crystal	case	functional	remark	shortest bond from adsorbate Br to surface Mo [Å]
atomic Br adsorbed on Mo(110) precovered with 10.7 O per nm²	1.12 nm² cell	rev-vdW-DF2	the layer has a lower arrangement that the search missed	2.68